crystal & symmetry & functional & energy difference ΔE with respect to the I-42m ordered configuration [meV/atom] \\
\hline
Hf3ZrO8 & Amm2 & SevenNet-0 (machine-learned potential) & 0.582 \\